{"compound": "Ti₃AuN₂", "space_group": "P6₃/mmc", "method": "MACE-MPA-0 (machine-learned potential)", "lowest optical phonon at the zone centre (negative if imaginary) [cm⁻¹]": 42.91}